Computed values

[PET-OMat-S (machine-learned potential)] AlZn3 (R-3m) (remark: without LO-TO splitting): highest phonon wavenumber at q = 0 (without LO–TO splitting) = 261 1/cm
[GGA-PBEsol] PdSO4 (C2/c) (remark: without LO-TO splitting): highest phonon wavenumber at q = 0 (without LO–TO splitting) = 1108 1/cm
[GGA-PBEsol] AgCu2GaO4 (I-42m) (remark: without LO-TO splitting): highest phonon wavenumber at q = 0 (without LO–TO splitting) = 581 1/cm
[PET-MAD-S 1.6 (machine-learned potential)] zinc-blende BeS, +2% biaxial strain parallel to (110), zero out-of-plane strain (remark: without LO-TO splitting): highest phonon wavenumber at q = 0 (without LO–TO splitting) = 548 1/cm